Q: What does r2SCAN, against HSE06's band edges give for a Pd atom occupying a Ga lattice site in ordered Ga<sub>0.25</sub>Al<sub>0.75</sub>N (space group #6)?
A: The donor ionisation energy (E<sub>C</sub> − E<sub>D</sub>) is 3.61 eV, the acceptor level above the VBM is 2.66 eV, the depth of the defect's deepest level from the nearer band edge is 2.27 eV, the defect PL peak position is 2.19 eV and the defect capture barrier E<sub>b</sub> (classical) is 2.51 eV.

Task: estimate the r2SCAN, against HSE06's band edges result for C in an interstitial position in Ag<sub>2</sub>CdS<sub>4</sub>Si (space group #31).
Answer: donor ionisation energy (E<sub>C</sub> − E<sub>D</sub>) 1.88 eV, acceptor level above the VBM 1.67 eV and depth of the defect's deepest level from the nearer band edge 0.53 eV

Task: estimate the r2SCAN, against HSE06's band edges result for an Au atom occupying a Zn lattice site in ordered ZnSn<sub>0.5</sub>Si<sub>0.5</sub>P<sub>2</sub> (space group #82).
Answer: donor ionisation energy (E<sub>C</sub> − E<sub>D</sub>) 1.71 eV, acceptor level above the VBM 0.72 eV and depth of the defect's deepest level from the nearer band edge 0.72 eV

Task: estimate the r2SCAN, against HSE06's band edges result for Si in an interstitial position in weberite-type La<sub>3</sub>O<sub>7</sub>Ta (space group #63).
Answer: donor ionisation energy (E<sub>C</sub> − E<sub>D</sub>) 0.44 eV and depth of the defect's deepest level from the nearer band edge 0.93 eV

Q: What does r2SCAN, against HSE06's band edges give for Cu in an interstitial position in dolomite-type B<sub>2</sub>O<sub>6</sub>SnSr?
A: The donor ionisation energy (E<sub>C</sub> − E<sub>D</sub>) is 1.78 eV, the acceptor level above the VBM is 3.99 eV and the depth of the defect's deepest level from the nearer band edge is 1.78 eV.

Q: What does r2SCAN, against HSE06's band edges give for a Ge atom occupying a N lattice site in cation-ordered wurtzite N<sub>4</sub>WZn<sub>3</sub>?
A: The donor ionisation energy (E<sub>C</sub> − E<sub>D</sub>) is 2.34 eV, the acceptor level above the VBM is 2.15 eV and the depth of the defect's deepest level from the nearer band edge is 1.70 eV.

Q: What does r2SCAN+rVV10, against HSE06's band edges give for Zn in an interstitial position in CdGaSbTe (space group #160)?
A: The donor ionisation energy (E<sub>C</sub> − E<sub>D</sub>) is 0.09 eV and the depth of the defect's deepest level from the nearer band edge is 0.09 eV.

Q: What does r2SCAN, against HSE06's band edges give for interstitial Ni in chalcopyrite CdGeAs2 (space group I-42d)?
A: The donor ionisation energy (E<sub>C</sub> − E<sub>D</sub>) is 0.31 eV and the depth of the defect's deepest level from the nearer band edge is 0.13 eV.

Task: estimate the r2SCAN, against HSE06's band edges result for Li in an interstitial position in ordered MgGe<sub>0.5</sub>Si<sub>0.5</sub>N<sub>2</sub> (space group #31).
Answer: donor ionisation energy (E<sub>C</sub> − E<sub>D</sub>) 0.54 eV and depth of the defect's deepest level from the nearer band edge 0.54 eV

Q: What does r2SCAN, against HSE06's band edges give for a Ni atom occupying a Cu lattice site in Cu<sub>3</sub>GaIn<sub>2</sub>Se<sub>6</sub> (space group #5)?
A: The donor ionisation energy (E<sub>C</sub> − E<sub>D</sub>) is 0.30 eV, the depth of the defect's deepest level from the nearer band edge is 0.30 eV, the defect capture barrier E<sub>b</sub> (classical) is 1.09 eV and the acceptor PL peak energy is 0.58 eV.

Q: What does r2SCAN, against HSE06's band edges give for a vanadium atom occupying a Sc lattice site in GaO<sub>3</sub>Sc (space group #185)?
A: The donor ionisation energy (E<sub>C</sub> − E<sub>D</sub>) is 2.20 eV, the acceptor level above the VBM is 4.42 eV and the depth of the defect's deepest level from the nearer band edge is 2.20 eV.

Task: estimate the r2SCAN+rVV10, against HSE06's band edges result for S in an interstitial position in SeTe (space group #1).
Answer: donor ionisation energy (E<sub>C</sub> − E<sub>D</sub>) 0.94 eV, acceptor level above the VBM 0.87 eV and depth of the defect's deepest level from the nearer band edge 0.15 eV

Q: What does a hydrogen-like model (on r2SCAN's band mass) give for Tl on Be's site in Be2SnSiAs4 (space group I-4) (remark: a hydrogen-like estimate)?
A: The donor ionisation energy (E<sub>C</sub> − E<sub>D</sub>) is 0.03 eV and the depth of the defect's deepest level from the nearer band edge is 0.03 eV.

Task: estimate the r2SCAN, against HSE06's band edges result for a vanadium atom occupying a Ga lattice site in CGa<sub>3</sub>N<sub>3</sub>Si (space group #6).
Answer: donor ionisation energy (E<sub>C</sub> − E<sub>D</sub>) 2.09 eV and depth of the defect's deepest level from the nearer band edge 1.75 eV

Q: What does r2SCAN+rVV10, against HSE06's band edges give for K in an interstitial position in HgMg<sub>2</sub>Te<sub>3</sub> (space group #9)?
A: The donor ionisation energy (E<sub>C</sub> − E<sub>D</sub>) is 0.62 eV, the acceptor level above the VBM is 1.48 eV and the depth of the defect's deepest level from the nearer band edge is 0.62 eV.

Task: estimate the r2SCAN, against HSE06's band edges result for C in an interstitial position in post-perovskite magnesium metagermanate.
Answer: donor ionisation energy (E<sub>C</sub> − E<sub>D</sub>) 1.70 eV, acceptor level above the VBM 4.25 eV and depth of the defect's deepest level from the nearer band edge 2.32 eV

Q: What does r2SCAN, against HSE06's band edges give for Fe on Al's site in monoclinic AlNbO4 (space group C2/m)?
A: The donor ionisation energy (E<sub>C</sub> − E<sub>D</sub>) is 3.34 eV, the acceptor level above the VBM is 4.09 eV and the depth of the defect's deepest level from the nearer band edge is 1.78 eV.

Task: estimate the r2SCAN, against HSE06's band edges result for interstitial Al in Cu2CdGeTe2S2 (space group C2).
Answer: donor ionisation energy (E<sub>C</sub> − E<sub>D</sub>) 0.08 eV, acceptor level above the VBM 0.96 eV and depth of the defect's deepest level from the nearer band edge 0.08 eV

Task: estimate the r2SCAN, against HSE06's band edges result for a Cu atom occupying a Zn lattice site in alpha-zinc pyrovanadate.
Answer: donor ionisation energy (E<sub>C</sub> − E<sub>D</sub>) 3.14 eV, acceptor level above the VBM 2.87 eV and depth of the defect's deepest level from the nearer band edge 1.17 eV

Task: estimate the a hydrogen-like model (on r2SCAN's band mass) result for a Cl atom occupying an O lattice site in B1 zinc(II) oxide (remark: a hydrogen-like estimate).
Answer: donor ionisation energy (E<sub>C</sub> − E<sub>D</sub>) 0.01 eV and depth of the defect's deepest level from the nearer band edge 0.01 eV

Q: What does r2SCAN, against HSE06's band edges give for Zn in an interstitial position in monoclinic lanthanum tantalate (space group #14)?
A: The donor ionisation energy (E<sub>C</sub> − E<sub>D</sub>) is 0.65 eV and the depth of the defect's deepest level from the nearer band edge is 0.65 eV.

Task: estimate the a hydrogen-like model (on r2SCAN's band mass) result for interstitial Ga in SiB3 (space group Imma) (remark: a hydrogen-like estimate).
Answer: donor ionisation energy (E<sub>C</sub> − E<sub>D</sub>) 0.05 eV

Task: estimate the r2SCAN, against HSE06's band edges result for F in an interstitial position in Bi<sub>2</sub>O<sub>6</sub>S (space group #15).
Answer: donor ionisation energy (E<sub>C</sub> − E<sub>D</sub>) 2.70 eV, acceptor level above the VBM 1.33 eV and depth of the defect's deepest level from the nearer band edge 1.33 eV

Task: estimate the a hydrogen-like model (on r2SCAN's band mass) result for Be in an interstitial position in MgO (magnesia) (remark: a hydrogen-like estimate).
Answer: donor ionisation energy (E<sub>C</sub> − E<sub>D</sub>) 0.05 eV and depth of the defect's deepest level from the nearer band edge 0.21 eV

Q: What does r2SCAN, against HSE06's band edges give for a C atom occupying an O lattice site in cuprite (dicopper oxide)?
A: The donor ionisation energy (E<sub>C</sub> − E<sub>D</sub>) is 1.46 eV, the acceptor level above the VBM is 1.29 eV and the depth of the defect's deepest level from the nearer band edge is 0.74 eV.

Q: What does r2SCAN, against HSE06's band edges give for a Sn atom occupying a Te lattice site in BeTe (beryllium telluride) (space group #216)?
A: The donor ionisation energy (E<sub>C</sub> − E<sub>D</sub>) is 2.17 eV, the acceptor level above the VBM is 1.34 eV and the depth of the defect's deepest level from the nearer band edge is 1.34 eV.

Q: What does a hydrogen-like model (on r2SCAN's band mass) give for interstitial H in SnGeO4 (space group Cmmm) (remark: a hydrogen-like estimate)?
A: The donor ionisation energy (E<sub>C</sub> − E<sub>D</sub>) is 0.02 eV and the depth of the defect's deepest level from the nearer band edge is 0.02 eV.

Q: What does r2SCAN, against HSE06's band edges give for As in an interstitial position in 3R beta-copper thiocyanate?
A: The donor ionisation energy (E<sub>C</sub> − E<sub>D</sub>) is 3.32 eV, the acceptor level above the VBM is 1.04 eV and the depth of the defect's deepest level from the nearer band edge is 1.04 eV.

Q: What does r2SCAN, against HSE06's band edges give for Cl in an interstitial position in Ag<sub>2</sub>GeO<sub>3</sub> (silver metagermanate) (space group #19)?
A: The donor ionisation energy (E<sub>C</sub> − E<sub>D</sub>) is 1.10 eV, the acceptor level above the VBM is 1.03 eV and the depth of the defect's deepest level from the nearer band edge is 0.28 eV.

Task: estimate the r2SCAN, against HSE06's band edges result for H in an interstitial position in CdCl<sub>4</sub>Li<sub>2</sub> (space group #74).
Answer: donor ionisation energy (E<sub>C</sub> − E<sub>D</sub>) 1.49 eV, depth of the defect's deepest level from the nearer band edge 1.49 eV, acceptor level above the VBM 3.65 eV and formation energy of H_i⁺ at the VBM -1.13 eV

Task: estimate the r2SCAN, against HSE06's band edges result for a Nb atom occupying a W lattice site in ordered W<sub>0.5</sub>Mo<sub>0.5</sub>O<sub>3</sub> (space group #38).
Answer: donor ionisation energy (E<sub>C</sub> − E<sub>D</sub>) 1.63 eV, acceptor level above the VBM 1.10 eV and depth of the defect's deepest level from the nearer band edge 1.10 eV

Q: What does r2SCAN, against HSE06's band edges give for interstitial H in Sr3(BO3)2 (space group Pnnm)?
A: The donor ionisation energy (E<sub>C</sub> − E<sub>D</sub>) is 2.13 eV, the acceptor level above the VBM is 3.18 eV, the depth of the defect's deepest level from the nearer band edge is 2.13 eV and the ΔE<sub>form</sub>(H_i, q = +1, E<sub>F</sub> = E<sub>VBM</sub>) for a H<sub>2</sub> gas reservoir is -1.29 eV.